When Eu2GeS4 [P21/m] is calculated with r2SCAN, the number of electrons in occupied 5d states per Eu atom is 1.3, the number of electrons in occupied 4f states per Eu atom is 7.0, the VBM-referenced center of mass of the occupied Eu 4f partial DOS is -0.21 eV, the number of electrons in occupied 4s states per Ge atom is 1.1, the VBM-referenced center of mass of the occupied Ge 4s partial DOS is -11.96 eV and the number of electrons in occupied 4p states per Ge atom is 2.2.
We ran r2SCAN on α-lithium orthoborate and found that its mean net atomic charge of Li from Bader analysis is 0.89 e, its mean net atomic charge of B from Bader analysis is 2.40 e and its mean net atomic charge of O from Bader analysis is -1.69 e.
When indium dibromide (InBr2) [Pnna, no. 52] is calculated with r²SCAN+rVV10, the number of electrons in occupied 5s states per In atom is 1.4, the VBM-referenced center of mass of the occupied In 5s partial DOS is -3.31 eV, the number of electrons in occupied 5p states per In atom is 1.1, the number of electrons in occupied 4p states per Br atom is 5.3 and the VBM-referenced center of mass of the occupied Br 4p partial DOS is -2.32 eV.
When Be2 Lu3 Si4 [C2/m, no. 12] is calculated with r2SCAN, the calculated band gap is 0.00 eV.